DFT results

Ta5NbN3 (Cm) by SCAN (remark: doubtful: it includes the strain energy of another functional's geometry) -> ΔH_mix relative to Nb2N (P-31m) and Ta2N (P-31m) -2.306 meV atom⁻¹